First-principles data

a-InGaZnO4, Ga atom (bonded to 5 O; 3.89 Å from the defect) at an O vacancy holding two H (charge 0; as two H on metals; the missing O was bonded to 3 In and 1 Zn; nearest metals Zn at 1.9 Å, In at 2.2 Å, In at 2.2 Å, In at 2.3 Å and Zn at 3.0 Å) by r2SCAN meta-GGA (remark: such values missed their lab check; a learned potential made the glass) -> quadrupole coupling C_Q of ⁷¹Ga -9.0 MHz, field-gradient asymmetry η 0.56